Calculated properties

| compound | space group | functional | result | measured |
|---|---|---|---|---|
| K3Ba3AsP2 | Imm2 | r²SCAN+rVV10 | density ρ 3.29 g/cc; E_hull (compound itself excluded from the hull) 38 meV per atom; atomization energy per atom 3.09 eV per atom | - |
| inverse perovskite Sc3AlC | - | r²SCAN | density ρ 3.16 g/cc; E_hull (compound itself excluded from the hull) -145 meV per atom; atomization energy per atom 5.35 eV per atom; density of states at the Fermi level 0.09 per eV per atom | - |
| Hf3Zr4Zn | P-6m2 | r²SCAN | density ρ 9.15 g/cc; E_hull (compound itself excluded from the hull) 122 meV per atom; atomization energy per atom 5.39 eV per atom; density of states at the Fermi level 0.79 per eV per atom | - |
| SrZn(CN2)2 | I-42d | GGA-PBEsol | density ρ 3.59 g/cc | - |
| FeAlO2(OH)2 | Pm | r²SCAN+rVV10 | density ρ 4.05 g/cc; E_hull (compound itself excluded from the hull) 48 meV per atom; atomization energy per atom 5.07 eV per atom | - |
| CsRh2Bi2 | I4/mmm | r²SCAN | density ρ 8.54 g/cc; E_hull (compound itself excluded from the hull) -37 meV per atom; atomization energy per atom 3.55 eV per atom; density of states at the Fermi level 0.33 per eV per atom | - |
| BCN | Amm2 | r²SCAN | density ρ 2.20 g/cc; E_hull (compound itself excluded from the hull) 108 meV per atom; atomization energy per atom 7.01 eV per atom | BCN (hexagonal): density 2.221 g/cm³ (powder, X-ray density, sample 3 of 3, X-ray diffraction) |
| La5Y | P63/mmc | r²SCAN | density ρ 5.98 g/cc; atomization energy per atom 3.94 eV per atom | - |
| NaTi2N3 | Cmc21 | r²SCAN+rVV10 | density ρ 3.34 g/cc; atomization energy per atom 5.68 eV per atom | - |
| ordered W0.5Mo0.5O3 | R3 | r²SCAN+rVV10 | density ρ 6.07 g/cc; E_hull (compound itself excluded from the hull) 20 meV per atom; atomization energy per atom 6.13 eV per atom | - |
| Li4Ti11B6O12 | P31m | r²SCAN | density ρ 4.54 g/cc; E_hull (compound itself excluded from the hull) 54 meV per atom; atomization energy per atom 6.23 eV per atom; density of states at the Fermi level 0.11 per eV per atom | - |
| Li2Sn4Sb3 | R-3m | GGA-PBEsol | density ρ 6.31 g/cc; density of states at the Fermi level 0.39 per eV per atom | - |